Calculated properties

Crystal; Space group; Theory; Remark; Result
HfZrW4O16; C2/m; rev-vdW-DF2; doubtful; hole effective mass m_h* harmonically averaged over directions 3.662 m0
Y₄AlGa₃O₁₂; P-1; PBEsol; doubtful; hole effective mass m_h* harmonically averaged over directions 1.145 m0
MgHg₂Zn₂Te₅; I-4m2; r2SCAN; -; hole effective mass m_h* harmonically averaged over directions 0.191 m0
trigonal K₂SiH₆; -; PBEsol; -; "hole effective mass m_h* harmonically averaged over directions 0.840 m0; modulus of rigidity (Hill average) 14.43 GPa; aggregate Young's modulus Y (VRH) 35.19 GPa; elastic stiffness constant C11 56.05 GPa; elastic stiffness constant C12 12.58 GPa"
V₂MoWO₁₀; P-4; BEEF-vdW; doubtful: the gap is so narrow that the bands may be inverted; hole effective mass m_h* harmonically averaged over directions 2.401 m0
Sn₂Ge₆SeS₃Te₄; Pm; r2SCAN; doubtful; hole effective mass m_h* harmonically averaged over directions 0.071 m0
Ta₂SbO₇F; Cmmm; SCAN+rVV10; -; hole effective mass m_h* harmonically averaged over directions 2.151 m0
Cd₄HgS₃Se₂; Imm2; PBEsol; -; hole effective mass m_h* harmonically averaged over directions 0.136 m0
K₂MgGeS₄; C2; WC; -; hole effective mass m_h* harmonically averaged over directions 1.747 m0
In₂Ga₆AsPSb₆; Imm2; r2SCAN; doubtful: the gap is so narrow that the bands may be inverted; hole effective mass m_h* harmonically averaged over directions 0.056 m0
Ba₃SrHf₂Se₈; Pm; BEEF-vdW; doubtful; hole effective mass m_h* harmonically averaged over directions 1.360 m0
ScBi₂SbSe₆; Cm; rVV10; doubtful; hole effective mass m_h* harmonically averaged over directions 0.506 m0